{"formula": "P substituting for Ru at the Σ9 (221)[1-10] symmetric tilt grain boundary in CsCl-type RuAl", "case": "1.25 solute atoms per nm²", "xc": "PBEsol + Landauer transport", "remark": "the same calculation in r2SCAN missed its lab check on pure metals' clean boundaries; may not be converged", "excess specific resistance relative to the clean boundary [fΩ m²]": 0.26, "RA product [fΩ m²]": 1.08, "mean electron reflectivity [%]": 59.8, "G/A (Landauer) [×10¹⁵ S/m²]": 0.5540}
{"formula": "amorphous form of Ga₂O₃", "case": "O atom (bonded to 3 Ga; to 4 Ga without the defect; 2.61 Å from the defect) at interstitial H (charge -1; as H on metal; nearest metals Ga at 1.5 Å, Ga at 2.5 Å, Ga at 2.8 Å, Ga at 3.0 Å and Ga at 3.2 Å)", "xc": "r2SCAN meta-GGA", "remark": "such values missed their lab check; a learned potential made the glass; usually not the lowest form at this charge; includes a lasting rearrangement of the glass", "NQCC C_Q for ¹⁷O [MHz]": 5.17, "electric field gradient asymmetry parameter": 0.50}
{"formula": "amorphous In-Ga oxide (In:Ga = 2:1)", "case": "Ga atom (bonded to 5 O at 1.86 to 2.08 Å) (the lower in coupling of 2 such), defect-free, quenched sample 4", "xc": "HSE06 on r²SCAN geometries", "remark": "such values missed their lab check; a learned potential made the glass", "⁷¹Ga NMR quadrupolar coupling parameter C_Q [MHz]": -26.0}
{"formula": "amorphous InGaZnO4 (cooled at 270 K/ps)", "case": "In atom (bonded to 5 O; 3.22 Å from the defect) at an O vacancy with one H 3.6 Å away (charge -1; as H on metal; the missing O was bonded to 2 In and 1 Ga; the metals nearest to the vacant site are Zn at 1.5 Å, In at 1.9 Å, Zn at 2.1 Å, Zn at 2.6 Å and Ga at 3.0 Å)", "xc": "r2SCAN meta-GGA", "remark": "not checked against measurements; a learned potential made the glass; metals trap two of the electrons, and in HSE06 such forms are almost never as stable as charge +1; includes a lasting rearrangement of the glass; without the cell's charged background, about 0.2 eV higher per unit of positive charge; with the core hole its sign may differ", "initial-state In 1s core-level binding energy shift relative to the In average in the defect-free film [eV]": -0.04, "In 1s binding energy shift in the initial-state approximation, relative to the same atom without the defect [eV]": -0.20}
{"formula": "amorphous InGaZnO_x (In/Ga/Zn molar ratio 1/2/1)", "case": "Zn atom (bonded to 4 O; 2.90 Å from the defect) at interstitial H (charge +1; as a hydroxyl; nearest metals Zn at 2.4 Å, Ga at 2.5 Å, In at 2.7 Å, Zn at 2.8 Å and Zn at 2.9 Å)", "xc": "r2SCAN meta-GGA", "remark": "such values missed their lab check; a learned potential made the glass", "⁶⁷Zn quadrupole coupling constant (C_Q) [MHz]": -24.1, "electric field gradient asymmetry parameter": 0.26}
{"formula": "AlN(0001) with 3/4 ML of F (1 ML = one per top-layer Al atom)", "case": "Si atom (in ClH2Si; bonded to 2 H and Cl, and to F of the surface) of reacted SiH2Cl2 (split into ClH2Si (on Al and F) and Cl (on Al)), coverage 1.00 per nm²", "xc": "HSE06 ΔSCF on r²SCAN+rVV10 geometries", "remark": "its lab check passed, but had no case like this; the slab has an unscreened polarization field; the slab's own field lowers the top's lines by roughly 0.55 eV against the substrate's; other products may be lower", "BE(Si 2p3/2) relative to E_vac of the surface prior to adsorption (single-line experimental calibration) [eV]": 109.92}
{"formula": "CdTe (cadmium telluride)", "case": "palladium in an interstitial position (Pdᵢ)", "xc": "DD-RSH-CAM", "remark": "a lower state may be missing; this method missed its lab check on levels", "free-to-bound emission linewidth at 300 K (electron capture in charge state +1) [eV]": 0.26}
{"formula": "amorphous oxide of Ga and Zn in the atomic ratio 5:1", "case": "O atom (bonded to 3 Ga; 3.75 Å from the defect) at interstitial H (charge +1; as a hydroxyl; nearest metals Ga at 2.4 Å, Ga at 2.4 Å, Ga at 2.6 Å, Zn at 2.7 Å and Zn at 3.1 Å)", "xc": "r2SCAN meta-GGA", "remark": "not checked against measurements; a learned potential made the glass; without the cell's charged background, about 0.2 eV higher per unit of positive charge; with the core hole its sign may differ", "initial-state O 1s core-level binding energy shift relative to the O average in the defect-free film [eV]": -0.02, "O 1s binding energy shift in the initial-state approximation, relative to the same atom without the defect [eV]": 0.47}
{"formula": "CF-for-S substitution in a suspended 2H-WS₂ monolayer", "xc": "rev-vdW-DF2", "remark": "depends on the cell's size; such values missed their lab check", "E(+/0) - E_VBM [eV]": -0.27, "E_CBM - E(+/0) [eV]": 2.13, "(+1/0) charge transition level relative to the vacuum level [eV]": -6.20}
{"formula": "the reaction Ti(CH3CH(CH3)O)2* → TiO(CH3CH(CH3)O)* + CH3CHCH3* on N/Ti-terminated TiN(100)", "xc": "rev-vdW-DF2", "remark": "the barrier may be too low, as DFT didn't follow the whole path", "C-O bond length in the transition state (breaking bond) [Å]": 1.98, "abs(ν_imag) at the TS, rigid slab [cm^-1]": 456, "net charge on the adsorbate at the saddle point (Bader partitioning) [e]": -0.19, "zero-point energy correction to the forward activation energy [eV]": -0.10}
{"formula": "(Ga, Li)-codoped rock-salt MgO (1 Ga and 1 Li replacing Mg, 16 formula units)", "case": "lowest arrangement found, stress-free, space group I4/mmm, pseudocubic axes a ≤ b ≤ c, single domain at 0 K and fixed strain", "xc": "r²SCAN+rVV10 with PBEsol's Born charges and ε∞", "remark": "this method missed its lab check; r2SCAN+rVV10 misses the rise in permittivity seen in real (Be,Mg)O films", "average total (electronic + ionic) dielectric constant": 10.2, "static relative permittivity along the a axis": 10.3, "static dielectric tensor component ε_bb": 10.3, "zero-frequency relative permittivity for E ∥ c": 10.1}
{"formula": "β-Si₃N₄(0001) with NH₂ and NH coverages of 6.0 and 6.0 nm⁻²", "case": "band of the bend of CH bonded to two C (mixed with the C-C stretch of CH bonded to two C; the 4th highest in wavenumber of 9 such; one mode per cell) at the reacting site after the step N-H* + SiPh(OMe)3 → N-SiPh(OMe)2* + MeOH, 1.5 nm² cell", "xc": "r²SCAN+rVV10", "remark": "the product may have lower forms", "share of the assigned vibration in the band [%]": 51}
{"formula": "thermal NiSi ALD sequence NiCp(NO)/purge/SiH₂I₂/purge on Ni/Si-terminated NiSi(111)", "case": "doses: 10 Pa for 2 s then 100 Pa for 10 s, with 5 s purges", "xc": "a mean-field microkinetic model on RPBE//rev-vdW-DF2 (worse than guessing on published processes)", "remark": "this model missed its lab check; the model has no sink for the precursor's carbon, so any that stays limits growth; some by-products' volatility is assumed; saturation is unsure, as dense layers rebuild the surface; no growth of NiSi, with solid Si3N4 favoured; that may be false, as this functional puts deposition too far uphill", "net growth per cycle (GPC) of Ni at 300 °C [atoms/nm²]": 0.021, "net growth per cycle (GPC) of Si at 300 °C [atoms/nm²]": 0.022}
{"formula": "AuAl2", "sg": "Fm-3m", "case": "free-standing 0.77 nm diameter [110] nanowire, 11 atoms per repeat, as Al7Au4, 300 K, current along the wire, by projection on atomic spheres", "xc": "r2SCAN meta-GGA", "fraction of the ballistic conductance carried by undercoordinated atoms [%]": 96.0}
{"formula": "gaseous carbonyl sulfide (COS)", "case": "S atom (bonded to C), isolated molecule", "xc": "CCSD(T) with a fixed core hole on r²SCAN+rVV10 geometries", "S 2p3/2 chemical shift referenced to the sulfur atom bonded to 2 H in the free H₂S molecule [eV]": 0.35}
{"formula": "Sb_Si near the SiO₂/Si₃N₄ interface", "case": "1.3 Å into the amorphous SiO2 from interface 2, at a site bonded to 1 N + 3 O", "xc": "HSE06 hybrid DFT", "remark": "one site in one model; this method missed its lab check", "isotropic 121Sb hyperfine parameter at the most spin-polarized atom in charge state 0 [MHz]": 9011.0}